According to PBEsol, fully quasi-harmonic, CsTlHfO$_{3}$ (Cmcm, orthorhombic) has a PBEsol orientation-averaged coefficient of linear thermal expansion α at 300 K in the full quasiharmonic approximation of 25.5 ppm/°C.